r²SCAN gives B3N2As (I-4m2) (-2.4% uniaxial strain along [001]) a strain energy of 7.339 meV per atom and a uniaxial normal stress (compression negative) of -11.57 GPa.
GFN1-xTB (tight binding) predicts that α-GaN (+3% shear strain between [0001] and [1-100]) has a strain energy of 1.539 meV per atom and a stress in shear of 1.265 GPa.
PET-OMat-S (machine-learned potential) predicts that AlN (aluminum nitride) (Fm-3m) (-1.2% biaxial strain in the (001) plane) has a strain energy of 3.179 meV per atom and a mean in-plane stress (negative in compression) of -5.270 GPa.
SevenNet-0 (machine-learned potential) gives Mo2Pd5Ir intermetallic (Amm2) (+1.12% shear strain between [100] and [001]) a strain energy of 0.394 meV per atom and a stress in shear of 0.742 GPa.
r2SCAN+D3(BJ) gives Fr2BaSrF6 (francium barium strontium fluoride) (Fm-3m) (+1% biaxial strain in the (111) plane) a strain energy of 0.683 meV per atom and a mean in-plane stress (negative in compression) of 0.472 GPa.
r²SCAN predicts that InN (indium nitride) (F-43m) (+2.4% uniaxial strain along [111]) has a strain energy of 5.763 meV per atom and a uniaxial normal stress (compression negative) of 5.137 GPa.
SevenNet-0 (machine-learned potential) predicts that MgSnBr6 (magnesium tin bromide) (R-3) (+1.5% biaxial strain in the (0001) plane) has a strain energy of 1.275 meV per atom and a mean in-plane stress (negative in compression) of 0.415 GPa.
GGA-PBEsol gives AuGaTe2 (gold gallium telluride) (I-42d) (+3.6% uniaxial strain along [110]) a strain energy of 6.711 meV per atom and a uniaxial normal stress (compression negative) of 2.003 GPa.
PET-OMat-S (machine-learned potential) gives Ga3Al3P2Sb4 (P3m1) (+1.5% uniaxial strain along [11-20]) a strain energy of 1.332 meV per atom and a uniaxial normal stress (compression negative) of 1.093 GPa.
GGA-PBEsol gives CsRb2Ir3S6 (cesium rubidium iridium sulfide) (Cm) (+1% biaxial strain in the (001) plane) a strain energy of 2.460 meV per atom and a mean in-plane stress (negative in compression) of 1.852 GPa.
r2SCAN+D3(BJ) predicts that In2BiSbTe6 (Cm) (+4.5% shear strain between [100] and [010]) has a strain energy of 1.790 meV per atom and a stress in shear of 0.385 GPa.
optPBE-vdW predicts that antiperovskite SnCa3O (+0.75% biaxial strain in the (110) plane) has a strain energy of 0.885 meV per atom and a mean in-plane stress (negative in compression) of 0.958 GPa.
LDA gives Al4ZnSb4S (R3m) (+2.25% shear strain between [0001] and [1-100]) a strain energy of 1.147 meV per atom and a stress in shear of 0.611 GPa.
r²SCAN gives Li2NaTaS4 (lithium sodium tantalum sulfide) (P-42m) (+4.5% biaxial strain in the (001) plane, other dimensions held) a strain energy of 10.99 meV per atom and a mean in-plane stress (negative in compression) of 1.117 GPa.
r²SCAN gives AlCuSTe (Cc) (+2% biaxial strain in the (001) plane) a strain energy of 4.335 meV per atom and a mean in-plane stress (negative in compression) of 1.516 GPa.
rigid-ion Morse (force field) gives alpha-PbO2-type SnO2 (Pbcn) (+1.6% biaxial strain in the (001) plane) a strain energy of 6.964 meV per atom and a mean in-plane stress (negative in compression) of 5.716 GPa.
CHGNet 0.3.0+D3(BJ) (machine-learned potential) gives TeSe2 (R-3m) (+2% biaxial strain in the (0001) plane) (remark: doubtful: it relaxed to a cell whose proportions differ from the given one's by over 8%) a strain energy of 1.498 meV per atom and a mean in-plane stress (negative in compression) of 0.383 GPa.
GGA-PBEsol gives double perovskite NbLa2LiO6 (+1.5% shear strain between [001] and [010]) a strain energy of 0.583 meV per atom and a stress in shear of 0.984 GPa.
vdW-DF-cx gives CdHg2Zn2Se5 (cadmium mercury zinc selenide) (I-4m2) (-2% biaxial strain in the (001) plane) a strain energy of 2.901 meV per atom and a mean in-plane stress (negative in compression) of -0.854 GPa.
GGA-PBEsol gives CsKBe2Br6 (Cm) (-0.75% biaxial strain in the (100) plane) a strain energy of 0.411 meV per atom and a mean in-plane stress (negative in compression) of -0.286 GPa.
r2SCAN+D3(BJ) predicts that HfTi2S6 (hafnium titanium sulfide) (P-31m) (-1% biaxial strain in the (0001) plane) has a strain energy of 2.351 meV per atom and a mean in-plane stress (negative in compression) of -1.900 GPa.
HSE predicts that TaP (tantalum phosphide) (I41md) (+0.8% biaxial strain in the (001) plane) has a strain energy of 2.582 meV per atom and a mean in-plane stress (negative in compression) of 3.354 GPa.
GGA-PBEsol gives arsenopyrite-type IrN2 (+1.2% biaxial strain in the (010) plane) a strain energy of 7.376 meV per atom and a mean in-plane stress (negative in compression) of 10.60 GPa.
PET-OMAD-S (machine-learned potential) predicts that Sc2TeSe (P-6m2) (+4.5% uniaxial strain along [0001], other dimensions held) has a strain energy of 15.94 meV per atom and a uniaxial normal stress (compression negative) of 5.095 GPa.
BEEF-vdW predicts that beta-SnTe (+3% uniaxial strain along [110], other dimensions held) has a strain energy of 6.190 meV per atom and a uniaxial normal stress (compression negative) of 1.888 GPa.
HSE gives Hg2SeTe (R3m) (+3% biaxial strain in the (11-20) plane) a strain energy of 13.81 meV per atom and a mean in-plane stress (negative in compression) of 2.253 GPa.
LDA predicts that Ga2Tl2Se3Te (R3m) (+2.4% biaxial strain in the (0001) plane) has a strain energy of 7.872 meV per atom and a mean in-plane stress (negative in compression) of 1.805 GPa.
GGA-PBEsol gives orthorhombic ZnGeN2 (Pna21) (+1% uniaxial strain along [100]) a strain energy of 0.924 meV per atom and a uniaxial normal stress (compression negative) of 2.627 GPa.
r²SCAN gives Al3PAs2 (P3m1) (+2.4% biaxial strain in the (0001) plane) a strain energy of 13.87 meV per atom and a mean in-plane stress (negative in compression) of 4.058 GPa.
r²SCAN predicts that GeSiO4 (Cmmm) (+2% biaxial strain in the (001) plane) has a strain energy of 9.023 meV per atom and a mean in-plane stress (negative in compression) of 8.593 GPa.
BEEF-vdW predicts that Sr2Sb2O2S3 (C2/m) (+2.4% biaxial strain in the (001) plane) has a strain energy of 7.439 meV per atom and a mean in-plane stress (negative in compression) of 2.149 GPa.
SevenNet-l3i5 (machine-learned potential) gives NiAlGe (F-43m) (+2.4% uniaxial strain along [110]) a strain energy of 2.354 meV per atom and a uniaxial normal stress (compression negative) of 2.209 GPa.